DFT results

compound & symmetry & case & method & result \\
\hline
α-TeO2 & #92 & hydrogen on the oxygen site (H_O) & hybrid DFT (HSE06) & shortest H–Te bond length, q = +1 1.68 Å; displacement of H from the lattice site in charge state +1 0.37 Å; shortest H–Te bond length, q = -1 1.71 Å; displacement of H from the lattice site in charge state -1 1.00 Å \\
initially unpassivated aluminum (111) surface with oxygen adsorbed to an areal density of 14.5 atoms/nm² & - & 0.83 nm² surface cell & r2SCAN+rVV10 & number of broken back bonds per cell 0.0 \\